Simulation summary

Task: estimate the PBE0 result for FeKFCl2 (space group P4/mmm, no. 123).
Answer: calculated energy separation between the highest filled and lowest empty states 4.919 eV and maximum spin magnetic moment on a single atom 3.507 μB

Task: estimate the PBEsol result for Nb6CuAs2 (space group P-62m) (remark: doubtful: the cell is unstable against strain in DFT).
Answer: elastic constant C11 194.5 GPa, elastic constant C12 272.6 GPa, elastic constant C13 143.2 GPa, elastic constant C33 267.8 GPa and elastic constant C44 82.42 GPa